Tl2ZnF4 [I4/mmm] (+1% biaxial strain in the (001) plane) was studied in HSE06, where its strong optical absorption onset E_onset at 10 μm⁻¹ equals 5.132 eV, its spectral reflectance at 589 nm equals 7.667 %, its n(589 nm) equals 1.766, its optical constant k at λ = 589 nm equals 0.000, its n(193 nm) equals 1.905 and its optical constant k at λ = 193 nm equals 1.061.